Computed values

Q: What does HSE06 give for CdMnS2 in #8 (-1% biaxial strain in the (100) plane)?
A: The net spin moment is 0.00 μB per atom.

Q: What does PBEsol give for FeCo2Ni in #139?
A: The net spin moment is 1.59 μB per atom.

Q: What does TM give for CoCu5Pd3 in Imm2 (remark: doubtful: the cells may be in different spin or electronic states, so their differences needn't come from the stated change)?
A: The net spin moment is 0.25 μB per atom.

Task: estimate the HSE06 result for Ni2MnFe in #47.
Answer: net spin moment 2.00 μB per atom

Task: estimate the r2SCAN result for Sr2Fe2Ti4O13 in C2/m.
Answer: net spin moment 0.00 μB per atom

Q: What does rMS-RPBEl give for HfVS2Se2 in P-3m1?
A: The net spin moment is 0.17 μB per atom.

Task: estimate the PBEsol result for Fe2Li6CuAg in #8 (on the lattice of Fe2Pd6CuAg).
Answer: net spin moment 0.45 μB per atom

Task: estimate the r2SCAN+D3(BJ) result for C14H10Br4FeS9 in P-1.
Answer: net spin moment 0.13 μB per atom